DFT results

Crystal	Symmetry	Theory	Result
monoclinic K₂P₂O₅F₂	C2/c, monoclinic	DFT (r2SCAN)	average QTAIM charge of K 0.90 e; average QTAIM charge of P 3.86 e; average QTAIM charge of O -1.57 e; average QTAIM charge of F -0.85 e
Ba2Au5Si2	P4/mmm	DFT (r2SCAN)	ΔH_f -0.56 eV atom⁻¹
tetragonal TaRb₂SeCl₅	I4mm, tetragonal	r2SCAN+rVV10	ΔH_f -1.88 eV atom⁻¹
triclinic Ag₈Sb₅As₃S₁₆	P1, triclinic	DFT (r2SCAN)	4d orbital population per Ag atom (occupied states) 9.9; VBM-referenced center of mass of the occupied Ag 4d partial DOS -3.18 eV; 5s orbital population per Sb atom (occupied states) 1.8; VBM-referenced center of mass of the occupied Sb 5s partial DOS -8.67 eV; 5p orbital population per Sb atom (occupied states) 2.4; 4s orbital population per As atom (occupied states) 1.8
trigonal Zr₃ScC₂	P3̄m1, trigonal	DFT (r2SCAN)	EFG tensor eigenvalue V_zz for Sc -0.28 ×10²¹ V/m²; scandium electric field gradient (EFG) asymmetry parameter 0.00; Sc quadrupolar coupling magnitude 1.48 MHz; position of the highest-frequency peak in the scandium NQR spectrum 0.316 MHz; EFG tensor eigenvalue V_zz for Zr 1.97 ×10²¹ V/m²; zirconium electric field gradient (EFG) asymmetry parameter 0.97
trigonal Pu₂Cs₃Br₉	P3̄m1, trigonal	r2SCAN+rVV10 shifted to the HSE06 gap	E_onset (direct absorption, α = 1/μm) 3.58 eV; computed absorption onset energy minus bandgap 0.27 eV; E_onset (direct absorption, α = 10/μm) 5.48 eV; optical absorption coefficient for vertical transitions at a wavelength of 589 nm 0.00 per μm; ideal solar cell efficiency for a 0.5 μm thick absorber with direct absorption only 0.6 %
tetragonal NiCaGe	I4₁md, tetragonal	DFT (r2SCAN)	ε_2 at 3 eV excluding the intraband (Drude) term 6.9; ε_2 at 5 eV excluding the intraband (Drude) term 5.1
orthorhombic Ag₅SrSe₄	Immm, orthorhombic	DFT (r2SCAN)	4d orbital population per Ag atom (occupied states) 9.8; DOS-weighted average of E − E_F over occupied Ag 4d states -3.73 eV; 4p orbital population per Se atom (occupied states) 5.0; DOS-weighted average of E − E_F over occupied Se 4p states -2.73 eV
tetragonal CuNi₁₅Ti₄	P4/mmm, tetragonal	DFT (r2SCAN)	distance between the nearest nickel and copper atoms 2.48 Å; d_NN(Ni–Ni) 2.48 Å; distance between the nearest titanium and nickel atoms 2.49 Å
MnSb	Pmma	DFT (r2SCAN)	K_0 44 GPa
AgInTe2	P-4m2	r2SCAN+rVV10	effective mass of holes in the a–b plane 0.41 mₑ; hole mass parallel to the c-axis 0.52 mₑ
BiSc4Te2Se	P2/m	DFT (r2SCAN)	ε_2 at 3 eV excluding the intraband (Drude) term 8.5; ε_2 at 5 eV excluding the intraband (Drude) term 7.6
trigonal ScMnLiCl₆	P3̄1c, trigonal	r2SCAN+U shifted to the HSE06 gap	E_onset (direct absorption, α = 1/μm) 4.89 eV; computed absorption onset energy minus bandgap 0.06 eV; E_onset (direct absorption, α = 10/μm) 5.02 eV; optical absorption coefficient for vertical transitions at a wavelength of 589 nm 0.00 per μm; ideal solar cell efficiency for a 0.5 μm thick absorber with direct absorption only 0.0 %
monoclinic SnCeCsS₄	P2₁/m, monoclinic	r2SCAN+rVV10	atomic volume 30.1 Å³ per atom
monoclinic Sn₆Au₂Pd	C2/m, monoclinic	DFT (r2SCAN)	Pd 4d partial density of states at the Fermi level per eV per Pd atom 0.23; Au 5d partial density of states at the Fermi level per eV per Au atom 0.077; Sn 5s partial density of states at the Fermi level per eV per Sn atom 0.079; Sn 5p partial density of states at the Fermi level per eV per Sn atom 0.33
RuW2Te4	P1	r2SCAN+rVV10	C44 14.0 GPa; C55 17.1 GPa; C66 17.6 GPa; C14 1.4 GPa; C15 0.6 GPa; C16 -1.5 GPa